* MgNi₂O₄ (001) surface [#88], Mg-terminated, with 2 O beneath, from the bulk band edges: DFT-r2SCAN E_vac − E_VBM 4.46 eV
* LaCuO3 [R-3c], (11-20) surface, ending in 2 O over O, from the bulk band edges: DFT-r2SCAN E_vac − E_VBM 6.15 eV